When Na2TiNiH6 (P4mm) is calculated with r2SCAN+rVV10, the minimum plasma energy over polarizations is 0.21 eV, the total solar absorptance of a smooth, flat surface is 64 %, the plasmonic FOM (−Re ε/Im ε) at 1064 nm is 0.00, the spectral reflectance at 1064 nm is 34 %, the visible light transmittance of a film 10 nm thick is 51 % and the polarised reflectance contrast ΔR at 1064 nm is 4 points.
We ran r2SCAN on Al6Au2Pt (P-3m1, No. 164) and found that its minimum plasma energy over polarizations is 6.80 eV, its total solar absorptance of a smooth, flat surface is 23 %, its plasmonic FOM (−Re ε/Im ε) at 633 nm is 3.76, its spectral reflectance at 633 nm is 87 %, its visible light transmittance of a film 10 nm thick is 69 % and its polarised reflectance contrast ΔR at 633 nm is 2 points.